Calculated properties

| crystal | system | theory | nearest-neighbor Mg-Mo distance (shortest) [Å] | Bader charge q_B of the Mg impurity [e] | grain boundary expansion relative to the clean boundary, measured along the boundary normal [Å] |
|---|---|---|---|---|---|
| Mg at the Σ5 (310)[001] symmetric tilt boundary in body-centred cubic Mo | substitutional solute on the Mo site, 3.19 atoms nm⁻² | DFT (r2SCAN) | 2.71 | 1.54 | 0.07 |